Calculated properties

| formula | symmetry | method | result |
|---|---|---|---|
| Ti2NiB2 (titanium nickel boride) | P4/mbm | DFT (r2SCAN) | magnitude of C_Q(Ni) 24.7 MHz; highest nuclear quadrupole resonance frequency of nickel 12.4 MHz; EFG V_zz (B) -0.51 ×10²¹ V/m²; quadrupole asymmetry parameter for boron 0.67; magnitude of C_Q(B) 0.499 MHz; highest nuclear quadrupole resonance frequency of boron 0.268 MHz |
| Y5Al2As | I4/mcm | DFT (r2SCAN) | magnitude of C_Q(As) 44.6 MHz; highest nuclear quadrupole resonance frequency of arsenic 22.3 MHz |
| CsGd2F7 | Cmmm | DFT (r2SCAN) | magnitude of C_Q(Gd) 208 MHz; highest nuclear quadrupole resonance frequency of gadolinium 107 MHz |
| Ca2Rh3PdGe4 (calcium rhodium palladium germanide) | P-4m2 | DFT (r2SCAN) | magnitude of C_Q(Pd) 74.2 MHz; highest nuclear quadrupole resonance frequency of palladium 22.3 MHz |